Computed values

Al3Cr in #139 was studied in DFT (r2SCAN), where its lattice constant a equals 3.823 Å, its lattice constant c equals 8.046 Å, its density equals 3.754 g/cm³ and its mean distance to the nearest neighbour equals 2.703 Å.
Pd2Ge2TeSe in P21 was studied in PBEsol+DMFT, where its largest lasting moment of a d shell in the paramagnet equals 0.000 μB, its largest instantaneous moment of a d shell equals 0.832 μB and its mass enhancement of the quasiparticles equals 1.014.
Within vdW-DF-cx, Al2GaIn3As6 in #8 is found to have an electron effective mass of 0.03 electron masses.
Within HSE06+D3(BJ), C20H8N2S4 in #4 (pressurized to 3 GPa) (remark: doubtful) is found to have an electron effective mass of 5.80 electron masses.